First-principles data

With r2SCAN+U+rVV10, we obtain for Br₆Cl₂CoGa₂ (space group C2/m) a mh* at 2° from [101̄] of 2.0 m_0, a hole effective mass along the b axis of 3.6 m_0 and a hole effective mass at 24° from the normal to the ab plane of 7.3 m_0.

Calculations on Ca₂Cu₃Ga₄Mg (space group P4̄m2) with r²SCAN yield a reflectivity for light of wavelength 450 nm of 48 %, a reflectivity for light of wavelength 550 nm of 77 %, a reflectivity for light of wavelength 633 nm of 77 % and a reflectivity for light of wavelength 650 nm of 76 %.